compound; system; method; remark; adsorbate-induced vacuum level shift relative to the adsorbate-free surface [eV]
low-cristobalite SiO2 (101) facet terminated by single silanols at 4.9/nm²; adsorbed product of the step O-H* + MnCp2 → O-Mn(C5H5)* + CpH, θ = 0.61 nm⁻²; r2SCAN on r2SCAN+rVV10 geometries; the product may have lower forms; -0.08
hydroxylated α-Al2O3(0001) slab carrying 15.3 bridging OH groups per square nanometer of surface; adsorbed product of the step O-H* + W(NtBu)2(NMe2)2 → O-W(NtBu)2(NMe2)* + HNMe2, θ = 0.73 nm⁻²; r2SCAN on r2SCAN+rVV10 geometries; the product may have lower forms; 0.49
bare monoclinic HfO2(-111); intact adsorbed MeSH, coverage 0.76 per nm²; r2SCAN on r2SCAN+rVV10 geometries; at best metastable, as a reacted form is lower; -0.30